When orthorhombic Bi$_{2}$MgSr$_{2}$ (#36) is calculated with HISS+SOC, the computed smallest direct gap is 0.663 eV.

We ran PET-OMat-S (machine-learned potential) on trigonal PtSi$_{4}$C$_{4}$Sn (#156) (+0.5% biaxial strain in the (11-20) plane) and found that its volume per atom is 13.1 Å³ per atom.

We ran PET-OMAD-S (machine-learned potential) on Si4GeC3 (P-43m) and found that its volume per atom is 12.6 Å³ per atom.

We ran rVV10 on trigonal VTiSeTe$_{3}$ (#156) and found that its E$_{form}$ is -0.46 eV per atom.

We ran WC on tetragonal Mo$_{2}$ZrHf (#123) and found that its volume per atom is 17.9 Å³ per atom.

When rhombohedral Ni$_{2}$Ti$_{2}$GeSi (#160) is calculated with PBEsol, the E$_{form}$ is -0.79 eV per atom.

We ran PET-MAD-S 1.6 (machine-learned potential) on orthorhombic AlVNb$_{6}$ (#65) and found that its E$_{form}$ is -0.09 eV per atom.

When triclinic WZr$_{3}$O$_{8}$ (#1) is calculated with r²SCAN, the mean bond length at the W site for 7-fold coordination is 2.084 Å.

We ran r²SCAN on cubic TaCrSrBaO$_{6}$ (#216) (at 8 GPa) (remark: not the ground state) and found that its volume per atom is 12.2 Å³ per atom.

We ran r²SCAN on rhombohedral B$_{6}$P (#166) (remark: doubtful) and found that its direction-averaged hole mass m$_{h}$ (harmonic mean) is 0.585 mₑ.

We ran HSE06 on HgPdAu6 (I4/mmm) (remark: doubtful) and found that its density of states N(E) averaged over approximately E$_{F}$ ± 0.2 eV is 0.277 states/eV per atom.

When tetragonal CdAg$_{2}$SiSe$_{4}$ (#121) (+1% uniaxial strain along [001]) is calculated with PBEsol, the minimum optical phonon frequency ω$_{min}$ at the Γ point (imaginary modes negative) is 27.45 cm^-1.